First-principles data

AuLaCa2Ba (#123) was studied in r2SCAN meta-GGA, where its Drude plasma energy ħΩ_p equals 2.49 eV, its RMS Fermi velocity equals 2.97 ×10⁵ m/s, its product of resistivity and mean free path equals 25.7 ×10⁻¹⁶ Ω m², its minimum unscreened plasma frequency equals 2.29 eV, its highest plasma frequency ω_p in any direction equals 2.84 eV and its resistivity–mean free path product along the best axis equals 19.9 ×10⁻¹⁶ Ω m².